Computed values

Formula	Symmetry	Case	Method	Remark	E_f [eV atom⁻¹]
Cs3AgF4	Immm	-	r2SCAN+rVV10	-	-2.47
Sn4GeS4Se6	Cm	-	PET-MAD-S 1.6+D3(BJ) (machine-learned potential)	-	-0.44
TaNbMo2	Cmm2	-	PBEsol	-	-0.07
Ba5Mg	C2/m	-	r2SCAN+D3(BJ)	-	0.02
K2NaCdF6	I4/m	-	r2SCAN+SOC	doubtful: it includes the strain energy of another functional's geometry	-2.53
VTa3NbC5	R3m	-	r2SCAN+SOC	doubtful: it includes the strain energy of another functional's geometry	-0.67
W4MoS7Se3	Cm	-	r2SCAN+D3(BJ)	-	-0.90
Fe5Co6Al	Immm	-	PBEsol	-	-0.13
BaSr2Cu3As3	R32	-	MS2	doubtful: it includes the strain energy of another functional's geometry	-0.77
Ti5Re3	Pmm2	-	r2SCAN+SOC	-	-0.25
SnGe4C	Cm	-	optB86b-vdW	doubtful: it includes the strain energy of another functional's geometry	0.38
Ge4SSe3	Cmc21	freestanding sheet, 1-layer-thick film	HSE06	doubtful: it includes the strain energy of another functional's geometry	-0.16
Te2As2S	P-1	-	r2SCAN+D3(BJ)-ATM	-	-0.03
Hf3Ti2W	Cmmm	-	r2SCAN+SOC	-	0.12
CaAu2In	P63/mmc	-	SevenNet-l3i5 (machine-learned potential)	-	-0.64
InGaAl2B2Sb6	C2	-	r²SCAN	-	0.12
CoNi2Zn	I4/mmm	-	MACE-MPA-0 (machine-learned potential)	-	-0.05
Rh2Co5	R-3m	-	r²SCAN	-	0.03
kermesite (Sb2OS2)	P-1	-	SevenNet-0+D3(BJ) (machine-learned potential)	doubtful	-0.72
Pt6Ir4AlCo	Amm2	-	PBEsol	not the ground state	-0.09
HfTiN2	P63/mmc	-	optB88-vdW	doubtful: it includes the strain energy of another functional's geometry	-1.98
Mo3Ni2N	P4132	-	PBEsol	-	-0.36
Ni3Al2	Fdd2	-	PBEsol	-	-0.53
Ba2Ca2SbBiS	I4mm	-	rSCAN	-	-1.57